formula  symmetry  system  theory  remark  result
IrP3O9  P-1, no. 2  holes in the valence band  r2SCAN + spin-orbit coupling  The holes are so heavy that they may hop rather than move in bands, which the calculation assumes  Seebeck coefficient at 300 K (doping 1e+21 per cm³) 147 μV/K
Fe6CoIr  Cmmm, no. 65  -  r2SCAN  -  field gradient Vzz (Ir) 4.45 ×10²¹ V/m²; field gradient's asymmetry (Ir) 0.60
Tl(0001) bonded to Si3N4(10−10) (α-silicon nitride structure)  -  -  r2SCAN+rVV10 with HSE06 band edges  -  electron barrier 4.10 eV
non-crystalline Te33.33O66.67  -  interstitial C, average over sites  HSE06  this method failed its lab check; a learned potential made the glass; the carrier often lies away from the defect  transition level above valence band (+4/+3) 2.32 eV; transition level below conduction band (+4/+3) 1.61 eV; transition level above valence band (+2/+1) 2.67 eV; transition level below conduction band (+2/+1) 1.26 eV
Lu2ZnO4  C2/m, no. 12  holes in the valence band  HSE06 + spin-orbit coupling  -  Seebeck coefficient at 900 K (doping 1e+18 per cm³) 765 μV/K; Seebeck coefficient at 900 K (doping 1e+19 per cm³) 567 μV/K; Seebeck coefficient at 900 K (doping 1e+20 per cm³) 371 μV/K; Seebeck coefficient at 900 K (doping 1e+21 per cm³) 191 μV/K
CaAuGa  P-6m2, no. 187  -  r2SCAN  -  field gradient Vzz (Au) 39.5 ×10²¹ V/m²; field gradient's asymmetry (Au) 0.00; quadrupole coupling size (Au) 523 MHz; highest NQR line (Au) 262 MHz
Ba8RhIr2  C2/m, no. 12  -  r2SCAN+rVV10  -  field gradient Vzz (Ir) 8.13 ×10²¹ V/m²; field gradient's asymmetry (Ir) 0.84; quadrupole coupling size (Ir) 160 MHz; highest NQR line (Ir) 89.1 MHz
Fe2Rh2Pt5  Fmmm, no. 69  -  r2SCAN  -  field gradient's asymmetry (Fe) 0.09; field gradient's asymmetry (Rh) 0.14
PtTe5  Cmmm, no. 65  -  r2SCAN+rVV10  -  field gradient Vzz (Pt) 9.71 ×10²¹ V/m²; field gradient's asymmetry (Pt) 0.37
TiV4Cr  P21/m  -  r2SCAN + spin-orbit coupling  -  magnetic anisotropy constant 0.059 MJ/m³; magnetic anisotropy energy 0.0063 meV per magnetic atom
monolayer BiOI supported on Ir(110)  -  -  r2SCAN+rVV10  -  change of vacuum level on adding the sheet -0.787 eV
MnAsF2  P21/m  -  r2SCAN+U+rVV10  -  mean Bader basin volume (Mn) 10.7 Å³; mean Bader basin volume (As) 31.6 Å³; mean Bader basin volume (F) 15.0 Å³